{"compound": "amorphous In-Ga-Zn-O (In:Ga:Zn = 3:1:1)", "system": "In atom (neighbours O at 2.07, 2.07, 2.11, 2.16 and 2.23 Å; nearest metal In at 3.21 Å; 4.39 Å from the defect) at an O vacancy holding one H (charge 0; as H on metal; the missing O was bonded to 3 In and 1 Ga; nearest metals Ga at 1.6 Å, In at 2.3 Å, In at 2.5 Å, In at 3.6 Å and Ga at 3.8 Å)", "method": "r2SCAN", "remark": "a learned potential made the glass; it may ionize in a larger cell; this form is never the stable one in HSE06", "s contribution to the local spin moment in the PAW sphere [electrons]": 0.005, "atomic p spin population (PAW sphere) [electrons]": 0.001, "d-orbital spin population in the atom's PAW sphere [electrons]": 0.001}
{"compound": "m-ZrO₂ (111) slab in vacuum (P21/c, 8 cation layers)", "system": "surface oxygen replaced by fluorine (2 F per O), 4 O exchanged per side per 49 Å²", "method": "one-shot HSE06 on r2SCAN+rVV10 orbitals and geometries", "remark": "not checked against measurements", "E_surf (mean of both faces, relative to the crystal and free HF and H2O at 0 K) [J m-2]": -0.8, "E − E_ref (ref.: bulk monoclinic P21/c with isolated HF and H₂O at 0 K) [meV per cation]": -150.8, "E_sub per substitution of 2 F for one O on the pristine slab, using HF and producing H₂O (negative when energetically favoured) [eV]": -1.561, "ΔIP vs. bare film (bulk VBM reference, mean of both surfaces) [eV]": 2.56}
{"compound": "free pair of neutral tin and barium atoms", "system": "ΔE = E_pair − ΣE_atom, lowest electronic state identified", "method": "scalar-relativistic CCSD(T)", "remark": "not checked against measurements", "interaction energy ΔE_int at 1 Å [eV]": 319.4, "interaction energy ΔE_int at 1.1 Å [eV]": 210.5, "interaction energy ΔE_int at 1.2 Å [eV]": 142.8, "interaction energy ΔE_int at 1.3 Å [eV]": 98.99, "interaction energy ΔE_int at 1.4 Å [eV]": 69.44, "interaction energy ΔE_int at 1.5 Å [eV]": 48.87}
{"compound": "reaction SiF* → F* + Si* on Ru/Si-terminated CsCl-type RuSi(110)", "method": "rev-vdW-DF2", "remark": "this method missed its lab check", "reaction barrier measured from the adsorbed reactant [eV]": 1.04}
{"compound": "Ag(111)/Cu(111) interface between fcc Ag and fcc Cu", "system": "stack given from the bottom upwards, 3:4 matched surface cells, coherency strain up to 0.3%, azimuthal misorientation 30° between successive crystals' close-packed rows", "method": "r2SCAN", "remark": "an idealized interface", "bottom Ag net Bader charge per unit interface area [e/nm²]": -0.2, "net charge per unit area of the top Cu from Bader analysis [e/nm²]": 0.2}
{"compound": "gas-phase dissociative ionization e⁻ + PCl2(SMe) → PCl2 + SMe⁺ + 2 e⁻", "method": "CCSD(T)//ωB97X-D3(BJ)", "remark": "not checked against measurements", "thermodynamic energy threshold E_thr at 0 K [eV]": 11.88}
{"compound": "gas-phase reaction Sc(MeCp)3 → Sc(cyclo[C(CH2)CHCHCHCH])(MeCp) + MeCpH", "system": "MeCpH: 1-methylcyclopentadiene", "method": "r2SCAN-D4//PBE0-D3(BJ)", "remark": "the same calculation in ωB97M-V missed its lab check on main-group barriers; the saddle lies below the separated products; a bond opens before this saddle, over an unknown barrier", "single-step activation enthalpy at 298 K [kJ/mol]": 147.5}
{"compound": "AlN", "space_group": "P63mc", "system": "Ga on Al's site at the threading screw (c-type) dislocation, Burgers vector [0001], line along [0001], lowest core structure found, one defect per 10.0 Å of line", "method": "r2SCAN", "remark": "this method missed its lab check in Si", "dislocation binding energy for a Fermi level 1.18 eV above the valence band maximum, positive if attractive [eV]": 0.29, "dislocation binding energy for a Fermi level 3.33 eV above the valence band maximum, positive if attractive [eV]": 0.74}
{"compound": "BN", "space_group": "#216", "system": "O incorporated on the N sublattice, charge 0, spin 1/2, about Td symmetry, nucleus: N with 4 B at 1.56 to 1.57 Å, 3.88 Å from the atom with the most spin, mean of 12 alike", "method": "PBEsol on HSE06 geometries", "remark": "this charge is never the stable one; may not be the lowest state of this charge; not fully relaxed; the cell is far too small for this state", "¹⁴N isotropic hyperfine coupling constant [MHz]": 12.3, "axial part b of the ¹⁴N hyperfine interaction (A∥ = a_iso + 2b) [MHz]": 0.00, "quadrupolar coupling constant C_Q for nitrogen-14 [MHz]": 0.04, "spin density integrated over the atom's Voronoi cell [electrons]": 0.004}
{"compound": "gas-phase dissociation TaF5(NHMe2)⁻ → TaF4(NHMe2)⁻ (as loosely held pieces) + F", "method": "ωB97M-V//ωB97X-D3(BJ)", "remark": "not checked against measurements", "dissociation energy at 0 K [eV]": 5.73}
{"compound": "clean Si(001)-2×1", "system": "band of the antisymmetric Si-H stretch of SiH3 bonded to Si (one mode per cell) at the reacting site after the step Si2H6(g) → Si2H5* + H* (at the two atoms of one dimer (bare Si and bare C)), 2.4 nm² cell", "method": "r2SCAN+rVV10", "remark": "the product may have lower forms", "vibrational frequency in the harmonic approximation [cm⁻¹]": 2214, "anharmonic wavenumber ν̃_anh (Morse approximation) [cm⁻¹]": 2137, "harmonic freq. (deuterated, H → D) [cm⁻¹]": 1598}
{"compound": "the gas-phase reaction [Li(OEt)]2 → 2 Li(OEt)", "method": "ωB97M-V//PBE0-D3(BJ)", "remark": "not checked against measurements", "reaction enthalpy for dissociation at 298 K [kJ/mol]": 236.2, "reaction Gibbs free energy at 298 K and 1 bar [kJ/mol]": 186, "reaction Gibbs free energy at 500 K and 1 bar [kJ/mol]": 149, "reaction Gibbs free energy at 700 K and 1 bar [kJ/mol]": 112}
{"compound": "amorphous In-Ga-Zn oxide (In:Ga:Zn = 2:1:1)", "system": "O atom (bonded to 2 In and 1 Zn; 3.33 Å from the defect) at interstitial H (charge +1; as a hydroxyl; nearest metals In at 2.4 Å, In at 2.5 Å, Ga at 2.6 Å, In at 2.8 Å and In at 3.0 Å)", "method": "r2SCAN", "remark": "such values missed their lab check; a learned potential made the glass", "¹⁷O QCC (C_Q) [MHz]": 4.46, "η (EFG)": 0.20}
{"compound": "Ga adatom on substrate-free graphene with a nanopore of four missing atoms (one C and its three nearest neighbours)", "system": "relaxed adsorbed position, 68 atoms per periodic cell of the sheet", "method": "r2SCAN+rVV10", "work function of the face carrying the atom [eV]": 4.63}
{"compound": "gas-phase dissociative ionization e⁻ + TiCl2(OtBu) → TiCl(OtBu) + Cl⁺ + 2 e⁻", "method": "B2GP-PLYP-D3(BJ)//ωB97X-D3(BJ)", "remark": "not checked against measurements", "thermodynamic energy threshold E_thr at 0 K [eV]": 17.66}
{"compound": "aqueous Si(OSiH₃)₃-OSiH₃ + H₃PO₄ reaction (Si–O cleavage, SiO₂ cluster model)", "system": "with 3 extra explicit water molecules and 1 M etchant, via an associative route", "method": "ωB97M-V/C-PCM//B3LYP-D4", "remark": "this method missed its lab check; the change with temperature is unreliable", "base-10 logarithm of the per-bond Eyring rate in s⁻¹ at 80 °C and an etchant concentration of 1 mol L⁻¹": -0.5, "base-10 logarithm of the per-bond Eyring rate in s⁻¹ at 160 °C and an etchant concentration of 1 mol L⁻¹": -0.4}
{"compound": "aqueous cleavage of the Si-N bond of Si(OSi(OH)3)(OH)2-NHSiH3 (a cluster model of nitride with silica on it) by water", "system": "associative pathway in pure water, 3 extra explicit H2O", "method": "PBE0-D3(BJ)/SMD//B3LYP-D4", "remark": "this method missed its lab check; the change with temperature is unreliable; ωB97M-V's Si-N barriers are far below those from measured etch rates", "log10 k (Eyring, per bond, k in s⁻¹, 80 °C, pure water)": 0.6, "log10 k (Eyring, per bond, k in s⁻¹, 160 °C, pure water)": 1.0}
{"compound": "gas-phase reaction AlH2I → AlH + HI", "method": "transition-state theory on r2SCAN-D4//ωB97M-V with Lindemann falloff", "remark": "the same calculation in ωB97M-V missed its lab check on main-group rates; the saddle lies below the separated products", "log10 of the rate coefficient in s⁻¹ at 300 °C with N₂ as bath gas at 100 Pa": -13.9}
{"compound": "polar orthorhombic (Pca21) Hf0.5Zr0.5O2 with Sr on 9.38% of the cation sites and compensating vacancies on 4.69% of the O sites", "system": "stress-free, one quasi-random Zr15Hf14Sr3O61 cell", "method": "PBEsol", "remark": "not checked against measurements", "lattice constant a [Å]": 5.260, "cell parameter b [Å]": 5.086, "c-axis lattice parameter [Å]": 5.140}
{"compound": "amorphous InGaZnO₄", "system": "O atom (bonded to 3 In and 1 Ga; 3.33 Å from the defect) at an O vacancy (charge 0; the missing O was bonded to 1 In, 2 Ga and 1 Zn; nearest metals In at 1.6 Å, Zn at 2.0 Å, Ga at 2.3 Å, Ga at 2.5 Å and Ga at 2.8 Å)", "method": "HSE06 on r2SCAN geometries", "remark": "such values missed their lab check; a learned potential made the glass", "¹⁷O QCC (C_Q) [MHz]": 1.73}
{"compound": "clean 2×1-reconstructed Si(001) surface with one As atom at the nearest like surface site to which the reaction site is not bonded", "system": "reaction SiH2Cl2(g) → SiHCl2* + H* (dissociative adsorption) at the two atoms of one dimer (bare Si and bare Si), lateral cell area of 2.36 nm²", "method": "rev-vdW-DF2//r2SCAN+rVV10", "remark": "r2SCAN+rVV10 missed its lab check on barriers", "E_a from the adsorbed state [eV]": 0.22, "saddle-point energy relative to the separated reactants [eV]": -0.13, "reverse activation energy [eV]": 2.10, "E_a,overall (largest energy increase from any state to a later one) [eV]": 0.22}
{"compound": "the reactant complex of the gas-phase reaction MoCl5 + SiH(OSiH3)3 → Mo(Si(OSiH3)3)Cl4 + HCl", "system": "doublet; second reactant: a molecular model of a hydride; surface modeled: silica", "method": "ωB97X-D3(BJ)", "interatomic distance R(Mo-Cl) for the bond cleaved during the reaction [Å]": 2.25, "MBO of the Mo–Cl bond that breaks in the reaction": 1.18, "interatomic distance R(H-Si) for the bond cleaved during the reaction [Å]": 1.46, "MBO of the H–Si bond that breaks in the reaction": 0.99, "Mo–Si separation for the bond created by the reaction [Å]": 3.45, "Mayer bond order of the new Mo–Si bond made by the reaction": 0.00}
{"compound": "bare Mo(110)", "system": "N atom (bonded to O, and to 3 Mo of the surface) of intact adsorbed NO, coverage 0.89 per nm²", "method": "RPBE ΔSCF on r2SCAN+rVV10 geometries", "remark": "not checked against measurements", "work-function-corrected N 1s binding energy shift vs. N with 3 bonded H neighbours in NH₃ vapour (Φ of the adsorbate-free surface added) [eV]": -2.96}
{"compound": "Ag ad-cluster of 6 atoms on Ti(0001)", "system": "lowest-energy isomer identified, without surface reaction", "method": "PBEsol", "remark": "the same calculation in r2SCAN+rVV10 missed its lab check; a larger cell may hold a lower, longer shape; the program warned about an electronic state; the slab's magnetism may be an artefact", "−E_form per atom of the adsorbed cluster, relative to isolated adatoms (positive = stable) [eV]": 0.11, "E_detach (one atom to an isolated adatom) [eV]": 0.20, "excess energy per atom relative to the bulk metal [eV]": -0.31, "binding energy per atom relative to free atoms (positive = bound) [eV]": 3.40, "energy cost of dividing into two surface-bound clusters with 4 and 2 atoms [eV]": 0.25, "energy cost of dividing into two surface-bound clusters with 3 and 3 atoms [eV]": 0.21}